DFT results

Sn substituting for Cu at the Σ5 (310)[001] symmetric tilt grain boundary in θ-CuAl₂, areal solute density 1/0.91 nm⁻² | PBEsol (remark: not checked against measurements) | segregation energy from a substitutional site in bulk CuAl2 (negative if bound) (most stable site) -0.24 eV